Computed values

With r2SCAN+rVV10, we obtain for Y4GeTe4 in C2/m, No. 12 an interband transition threshold of 0.70 eV, a solar absorptance of an opaque sample of 64 %, a T_vis of a 10 nm film of 41 %, a hyperbolic bandwidth of 0.00 eV and a mean imaginary part of the interband dielectric function from 800 to 2500 nm of 4.1.

With r2SCAN+rVV10, we obtain for germanium phosphide in R-3m, No. 166 an interband transition threshold of 1.88 eV, a solar absorptance of an opaque sample of 66 %, a T_vis of a 10 nm film of 47 %, a hyperbolic bandwidth of 0.00 eV and a mean imaginary part of the interband dielectric function from 800 to 2500 nm of 0.03.

With r2SCAN+rVV10, we obtain for Tl2Sn3Te4 in C2/m an interband transition threshold of 0.71 eV, a solar absorptance of an opaque sample of 44 %, a T_vis of a 10 nm film of 12 %, a hyperbolic bandwidth of 0.00 eV and a mean imaginary part of the interband dielectric function from 800 to 2500 nm of 13.

With r2SCAN+rVV10, we obtain for vacancy-ordered double perovskite Cs2PdI6 an interband transition threshold of 0.64 eV, a solar absorptance of an opaque sample of 72 %, a T_vis of a 10 nm film of 87 % and a mean imaginary part of the interband dielectric function from 800 to 2500 nm of 7.4.